Computed values

the reaction CH3CC* + O* → CH2CC* + OH* on Ni(111) by rev-vdW-DF2 (remark: this method missed its lab check) → E_a relative to separately adsorbed reactants 1.24 eV
4H-SiC in P63mc, interstitial Fe, 4H polytype, charge -2, no free-carrier scattering, 1e20 defects/cm³ by PBEsol (partly with r2SCAN force constants) + T-matrix and Boltzmann transport (remark: the same calculation in r2SCAN missed its lab check on dopants that give free carriers; the defect's scattering is probably a little low; from a small supercell, whose images affect the defect strongly) → mode-averaged phonon-defect scattering rate at 2 THz with only the interatomic force constants (IFCs) perturbed 0.14 ns⁻¹, mode-averaged phonon-defect scattering rate at 3 THz with only the interatomic force constants (IFCs) perturbed 0.69 ns⁻¹, mode-averaged phonon-defect scattering rate at 4 THz with only the interatomic force constants (IFCs) perturbed 2.1 ns⁻¹, mode-averaged phonon-defect scattering rate at 6 THz with only the interatomic force constants (IFCs) perturbed 11 ns⁻¹, mode-averaged phonon-defect scattering rate at 8 THz with only the interatomic force constants (IFCs) perturbed 75 ns⁻¹, mode-averaged phonon-defect scattering rate at 12 THz with only the interatomic force constants (IFCs) perturbed 66 ns⁻¹
Rh2Si in Pnma, randomly placed Rh vacancies, 6.2 per 100 lattice sites, or 9% of the Rh sites by DFT-PBEsol (remark: the perfect host distorts too) → ρ_calc 9.38 g/cm^3, volume change relative to the perfect crystal with the same number of lattice sites (uncertainty at least 0.5 percentage points) -2.4 %
H_i defect in amorphous Ga-Zn oxide, cation ratio Ga:Zn = 1:2 by HISS (remark: a learned potential made the glass; not checked against measurements; leaves out levels buried in the valence band; some of its traps are shallow in r2SCAN, and may ionise in a larger cell) → standard deviation over sites of the filled Kohn-Sham defect level (charge -1, as a hydroxyl beside two trapped electrons) 0.52 eV
the gas-phase dissociation MoCp(allyl)(CO) → MoCp(allyl) + CO by r2SCAN-D4//ωB97X-D3(BJ) (remark: not checked against measurements; a ground state's spin is unsure) → bond dissociation energy D_0 2.20 eV
Si(111), with one H on each top Si atom, then modified (added H: 6.9 per nm²), recoil ejection of SiH3 from the surface, kick along the outward normal to the group SiH3 as a whole, which has 1 Si-Si bond to the surface and whose Si lies 0.68 Å below the highest atom, 1.15 nm² cell at 0 K by DFT (r2SCAN) → length of its Si-Si bond to the surface (before the kick) 2.35 Å, mean Si-H bond length within the group (before the kick) 1.48 Å, Q_Bader(group) before recoil 0.04 e
diamond-cubic Ge in Fd-3m, vacancy of Ge next to interstitial F, at the measured lattice, charge -2, spin 1/2, about C1 symmetry, nucleus: Ge with 4 Ge at 2.46 to 2.49 Å, 4.26 Å from the atom with the most spin by hybrid DFT (HSE06) (remark: probably depends on the cell's size; sensitive to the k-mesh; the isotropic part lacks core polarization) → principal HFCC A(⁷³Ge), smallest in magnitude -9.42 MHz, ⁷³Ge hyperfine principal value A_2 (ordered by magnitude) -9.76 MHz, largest-magnitude principal value of the ⁷³Ge hyperfine tensor -15.5 MHz
adsorbed SiH2Br on Mo(111) by rev-vdW-DF2 (remark: this method missed its lab check; some starts fell apart, so it may be short-lived) → formation energy taking SiH4(g), HBr(g) and H2(g) as reference states -2.95 eV